Simulation summary

Calculations on the (010) surface of TiNbO4 (space group Cmmm) (10.1 Å film) with PBE+U yield a density of electronic states g(E) within roughly 0.2 eV on either side of the Fermi level of 0.495 states/eV per atom. With optB88-vdW, we obtain for the (010) surface of HfZr2TiN2 (space group Amm2) (15.2 Å film) a density of electronic states g(E) within roughly 0.2 eV on either side of the Fermi level of 0.753 states/eV per atom. With r²SCAN+rVV10, we obtain for a cubic tantalum monocarbide(110) slab (12.6 Å thick film) a density of electronic states g(E) within roughly 0.2 eV on either side of the Fermi level of 0.369 states/eV per atom. Calculations on LiNiOS (space group R3m) with PBE yield a density of electronic states g(E) within roughly 0.2 eV on either side of the Fermi level of 0.640 states/eV per atom and a mean Fermi velocity ⟨vF⟩ of 2.568 10⁵ m/s.